Calculations on V_As near the Al0.25Ga0.75As/GaAs(001) interface, with the Al0.25Ga0.75As pseudomorphic (GaAs side of interface 1, depth 6.4 Å, 4 Ga first neighbours) with HISS (remark: one site in one model; shallow levels aren't counted; the defect moves or rebonds away from this site) yield a stable charge with the Fermi level at the VBM of GaAs of 3 e and a stable charge with the Fermi level at the CBM of GaAs of -3 e.